Calculated properties

compound & symmetry & system & method & remark & result \\
\hline
InGaZnO$_4$ (amorphous, low density, 4.75 g/cm³) & - & In atom (bonded to 6 O; 2.76 Å from the defect) at interstitial H (charge -1; as a hydroxyl; nearest metals Zn at 2.3 Å, Ga at 2.3 Å, In at 2.6 Å, In at 2.8 Å and In at 2.8 Å) & r2SCAN & such values missed their lab check, which had only other elements; a learned potential made the glass; it may ionize in a larger cell; metals trap two of the electrons, and in HSE06 such forms are almost never as stable as charge +1; includes a lasting rearrangement of the glass & ¹¹⁵In nuclear quadrupole coupling constant (C_Q) 249 MHz; η (EFG) 0.66 \\
gas-phase dissociation GaMe2Br → GaMe2 + Br & - & - & CCSD(T)//ωB97X-D3(BJ) & not checked against measurements & BDE(0 K) 4.14 eV \\
a-InGaZnO (In:Ga:Zn = 4:2:3) & - & O vacancy (charge +1; the missing O was bonded to 2 In and 2 Zn; nearest metals In at 1.9 Å, Zn at 2.2 Å, In at 2.3 Å, Zn at 2.6 Å and In at 3.4 Å) & r2SCAN & not checked against measurements; a learned potential made the glass; this form is never the stable one in HSE06 & standard deviation of the complete electron paramagnetic resonance line shape from hyperfine coupling to indium, gallium and hydrogen nuclei 278.5 mT; RMS field spread σ$_B$ of the whole In, Ga and H EPR hyperfine pattern about its center of gravity (largest single-nucleus contribution excluded) 116.7 mT; PR_spin (fraction of cell, ≈170 atoms) 0.055 \\
2L WS$_2$ (parallel, AbA/AbA) & - & at 2 GPa vertical pressure, sites listed from the bottom up, capitals for anions & HSE06-D3(BJ) on r2SCAN+rVV10 geometries & not checked against measurements; sensitive to the layer spacing, which this method didn't relax & relative enthalpy ΔH with respect to AbA BcB stacking 184.28 meV per unit cell \\
monoclinic HfO$_2$ & - & Si incorporated on the Hf sublattice next to a Cu interstitial, minimum-energy configuration at every charge state & HSE06 & the supercell may bias an open shell's anisotropy; not checked against measurements & CTL (+2/+1) referenced to the valence band edge, cell volume changed hydrostatically by -1.5% 2.560 eV; CTL (+2/+1) referenced to the valence band edge, cell volume changed hydrostatically by +1.5% 2.611 eV; thermodynamic transition level ε(+2/+1) relative to the valence band maximum under -2% biaxial strain in the (001) plane 2.584 eV; thermodynamic transition level ε(+2/+1) relative to the valence band maximum under +2% biaxial strain in the (001) plane 2.648 eV; defect level E(+2/+1) − E$_v$, uniaxially stressed along [100] to -1% strain 2.582 eV; defect level E(+2/+1) − E$_v$, uniaxially stressed along [100] to +1% strain 2.582 eV \\
gas-phase reaction HF + SiCl(OSiH3)3 → HCl + SiF(OSiH3)3 & - & second reactant: a molecular model of a chloride; surface modeled: silica & CCSD(T)//ωB97X-D3(BJ) & not checked against measurements & Δ$_r$H(298 K) -54.6 kJ/mol \\
bare Ru(0001) & - & Si atom (in BrSi; bonded to Br, and to 3 Ru of the surface) of reacted SiBr4 (split into BrSi (on Ru) and 3 × Br (on Ru)), coverage 0.99 per nm² & r2SCAN on r2SCAN+rVV10 geometries & other products may be lower & ground-state Bader charge of Si 1.11 e; Q$_{Bader}$ of Si (final state, incl. core-hole charge) 0.14 e; number of electrons gained by the adsorbate on core-hole formation from Bader analysis, which overestimates the charge transfer 1.65 \\
GeCl$_4$ on hydroxylated α-cristobalite SiO$_2$(101) with 4.9 Q3 silanols per nm² & - & molecular adsorption, coverage 0.61 nm⁻² & ωB97M-V//r2SCAN+rVV10 & the same calculation in r2SCAN+rVV10 missed its lab check & binding energy to the surface (negative if bound) -0.47 eV \\
Ti segregant at the Σ11 (332)[1$\bar{1}$0] STGB in fcc Cu & - & 1 solute atom per 1.20 nm² & r2SCAN & this method missed its lab check & solute segregation energy to the lowest-energy site from a substitutional site in bulk Cu (negative if bound) -0.31 eV \\
hydroxyl-covered (0001) face of alpha-Al$_2$O$_3$ with 15.3 bridged OH groups/nm² & - & band of the scissor of SiH2 bonded to Cl and O (mixed with the wag of SiH2 bonded to Cl and O; one mode per cell) at the reacting site after the step O-H* + SiH2Cl2 → O-SiH2Cl* + HCl, computational cell 1.4 nm² in area & rev-vdW-DF2 & not checked against measurements; the product may have lower forms & infrared band strength per cell for out-of-plane polarisation 71 km/mol \\
AlRh & Pm$\bar{3}$m & interstitial Al, Al-Al dumbbell on the Al site, approximately along ⟨01-1⟩ & r2SCAN + dilute-defect thermodynamics with r2SCAN vibrations & not checked against measurements & log10 of the equilibrium defect concentration per lattice site at 400 °C in the stoichiometric crystal -54.2; lg c$_d$ at thermal equilibrium, 400 °C, +0.2 at.% Al off stoichiometry, c$_d$ per lattice site -48.9; lg c$_d$ at thermal equilibrium, 400 °C, +0.2 at.% Rh off stoichiometry, c$_d$ per lattice site -59.5 \\
TiN(001)/a-HfO$_2$/TiN(001) (+5.2 O/nm²) & - & Ti atom (bonded to 5 O at 1.86 to 2.17 Å and 1 N at 2.24 Å; 4.7 Å from the defect's centre; 2.2 Å into the amorphous HfO2 from the electrode's outer plane) at F on N's site (in the electrode's outer plane) in a stack & LAK ΔSCF on r2SCAN geometries & atoms' shifts narrowly missed their lab check; one small model of the interface; the stack has a lower, rebuilt form; includes a wider rearrangement of the stack; atoms move off their sites; a final state screened by an electron from the metal, up to 1 eV under the poorly screened one & E$_B$(Ti 2p3/2) relative to E$_F$, calibrated to one measured peak 456.41 eV; ΔE$_B$(Ti 2p) relative to the electrode-interior average without the defect 1.48 eV \\
disordered RuO$_2$ layer on Ru(0001), with 3.8 OH per nm² (a model of ruthenium's native oxide) & - & reaction O-H* + SiMe3(NMe2) → O-SiMe3* + HNMe2 (SiMe3(NMe2) = (dimethylamino)trimethylsilane), 1.57 nm² of surface per supercell & RPBE//r2SCAN+rVV10 & r2SCAN+rVV10 missed its lab check on barriers; a structure isn't fully relaxed; its electronic state is in doubt; one patch of a glass that a learned potential made; other bonds change too & apparent activation energy relative to the separated reactants 1.23 eV \\
HfO$_4$Zr & Pc & W diffusing interstitially, an ordered alloy, path: the lowest for long-range travel along one line, charge +2 & PBEsol & a rival form or path lies close; not checked against measurements & migration volume (positive if pressure raises the barrier) -3.7 Å3; strain derivative of the migration barrier for biaxial strain in the (001) plane (tensile positive) 195 meV/%; strain coefficient of the migration energy under uniaxial tension along [100] -14 meV/% \\
isolated neutral Mg–Cs atom pair & - & lowest-energy state found, classical scattering from the repulsive branch, as a function of c.m. collision energy & scalar-relativistic MP2 & not checked against measurements & σ$_{MT}$(E = 100 eV) 4.36 Å²; σ$_{MT}$(E = 300 eV) 2.40 Å²; σ$_{MT}$(E = 1000 eV) 1.20 Å²; σ$_{MT}$(E = 3000 eV) 0.558 Å² \\
rock salt MgO & - & C incorporated on the O sublattice, charge +1, spin 3/2, about Oh symmetry, nucleus: Mg with 5 O at 1.98 to 2.10 Å and 1 C at 2.25 Å, 2.25 Å from the atom with the most spin, mean of 6 alike & DD-PBE0 on HSE06 geometries & the isotropic part lacks core polarization & isotropic HFCC of magnesium-25 -1.06 MHz; b(²⁵Mg) = (A∥ − a)/2 -0.79 MHz \\
clean Mo(110) surface & - & reaction MoCl5 → MoCl4* + Cl* at a full inhibitor layer of bis(dimethylamino)dimethylsilane (bound by SiMe2(NMe2)2 → SiC6H17N2* + ½ H2; 2.0 per nm²), 1.54 nm² of surface per supercell & r2SCAN+rVV10 & not checked against measurements; from a constrained structure, not a true saddle; the inhibitors move aside, over an unknown barrier & apparent activation energy relative to the separated reactants -5.55 eV \\
the second intermediate in the aqueous cleavage of the Si-O bond of Si(CH3)(OH)2-OSiH3 (a cluster model of a low-k organosilicate) by water (helped by H2SO4) & - & 3 further explicit waters, etchant at 1 mol/L, its parts already together, associative path; at this point: adduct & B3LYP-D4/C-PCM & - & Si–O(leaving group) distance 1.942 angstrom \\
glassy In$_2$O$_3$ & - & In atom (bonded to 5 O; to 6 O without the defect; 3.74 Å from the defect) at interstitial H (charge -1; as a hydroxyl; nearest metals In at 2.6 Å, In at 2.7 Å, In at 2.7 Å, In at 2.8 Å and In at 2.9 Å) & HSE06 on r2SCAN geometries & such values missed their lab check, which had only other elements; a learned potential made the glass; it may ionize in a larger cell; metals trap two of the electrons, and in HSE06 such forms are almost never as stable as charge +1 & ¹¹⁵In nuclear quadrupole coupling constant (C_Q) 271 MHz \\
the gas-phase dissociative electron attachment e⁻ + PCl2(NEtMe) → PCl2 + NEtMe⁻ & - & - & ωB97M-V//ωB97X-D3(BJ) & not checked against measurements & thermochemical threshold at 0 K 2.55 eV \\
Si(100)-(2×1), with one OH and one H on each dimer, and every OH on the same side of the row & - & band of the bend of SiH bonded to three Si (2 modes per cell) at the reacting site after the step O-H* + HfCl4 → O-HfCl3* + HCl, 1.2 nm² cell & PBEsol & not checked against measurements; the product may have lower forms; rough, from few k-points & per-cell infrared absorption intensity summed over x and y in the surface plane 490 km/mol \\
otherwise clean Si(001)-2×1 & - & reaction BH2* → BH* + H* (decomposition of an adsorbed fragment; the group's H moves to a surface Si atom that is three or more bonds from its site, and its B atom bonds to a surface Ge atom that is bonded to its site) at the two atoms of one dimer (Ge-BH2 and Ge-H), 2.36 nm² cell & r2SCAN+rVV10 & the surface rearranged as it relaxed & R(H-Si) in the transition-state geometry, new bond 1.66 angstrom; R(B-Ge) in the transition-state geometry, new bond 2.05 angstrom; d(B–H) at the TS (bond cleaved) 1.86 angstrom; lower bound on the magnitude of the imaginary frequency at the transition state 846 cm^-1 \\
the gas-phase dissociation Se(iPr)⁺ → Se + iPr⁺ & - & - & ωB97M-V//ωB97X-D3(BJ) & not checked against measurements & energy change on dissociation at 0 K 1.24 eV \\
decomposition N(CH$_3$)$_3$* → CH$_3$N(CH$_2$)CH$_3$* + H* over Al-terminated γ-TiAl(110) & - & - & optB88-vdW//rev-vdW-DF2 & not checked against measurements & surface reaction energy ΔE, each adsorbate in its own cell 0.02 eV \\
gaseous MoO(acac)2 & - & name: bis(acetylacetonato)oxomolybdenum & ωB97M-V//ωB97X-D3(BJ) & not checked against measurements; far from the other functionals & vertical ionisation energy (VIE) 6.12 eV; ionization energy (adiabatic) 5.71 eV \\
gas-phase ion-pair formation e⁻ + ZnCl(OiPr) → ZnCl⁻ + OiPr⁺ (rearranged) + e⁻ & - & - & B2GP-PLYP-D3(BJ)//ωB97X-D3(BJ) & not checked against measurements & thermochemical threshold at 0 K 7.14 eV \\
one Mo adatom on unsupported graphene with a divacancy whose 4 edge carbons are replaced in alternation by N and O & - & - & rev-vdW-DF2 on r2SCAN+rVV10 geometries & not checked against measurements; leaving the opening costs more & ΔE‡ for passage through the sheet, relative to the landing site 0.16 eV \\
isolated neutral Be–Au atom pair & - & state: lowest found, energy reference: free atoms & scalar-relativistic Hartree-Fock & not checked against measurements & interaction potential at an internuclear distance of 0.15 Å 9142.3 eV; interaction potential at an internuclear distance of 0.2 Å 5054.5 eV; interaction potential at an internuclear distance of 0.25 Å 3107.8 eV; interaction potential at an internuclear distance of 0.3 Å 2048.7 eV; interaction potential at an internuclear distance of 0.35 Å 1400.4 eV; interaction potential at an internuclear distance of 0.4 Å 980.2 eV \\
transition state for WF$_6$ + SiH(OSiH$_3$)$_3$ → WHF$_5$ + SiF(OSiH$_3$)$_3$ in the gas phase & - & singlet path; second reactant: a molecular model of a hydride; surface modeled: silica & ωB97X-D3(BJ) & - & bond-forming Si···F distance 1.89 angstrom; Mayer bond order of the forming Si-F bond 0.53 \\
AlI$_2$(ads) on CoAl(110) with Al/Co termination & - & - & optB88-vdW//rev-vdW-DF2 & the same calculation in rev-vdW-DF2 missed its lab check; a bond is so stretched that an adsorbate may be little more than its pieces; some starts fell apart, so it may be short-lived & formation energy relative to Al(s), HI(g) and H$_2$(g) -4.67 eV \\
amorphous oxide of In and Ga in the atomic ratio 1:2 & - & Ga atom (bonded to 4 O at 1.81 to 1.90 Å) (the higher in coupling of 2 such), defect-free, melt-quenched sample 1 & r2SCAN with semicore states & such values missed their lab check; a learned potential made the glass & ⁷¹Ga NMR quadrupolar coupling parameter C_Q 17.7 MHz \\
La- and F-doped o-HfO$_2$ (Pca2₁), La on 6.25% of cation sites and F on 3.12% of anion sites & - & fully relaxed, one Hf$_{30}$La$_2$O$_{62}$F$_2$ SQS, lowest unconstrained polarization switching pathway found for 32 f.u. & r2SCAN & not checked against measurements & activation barrier for ferroelectric switching 56.8 meV per formula unit \\